1. Hf3IrPdIn3 (space group P-6): DFT-PBEsol calculated band gap 0.00 eV
2. Fe3GaN (space group Cmcm), +1.5% biaxial strain in the (001) plane, other dimensions held: DFT-PBEsol magnetic moment 0.90 μB per atom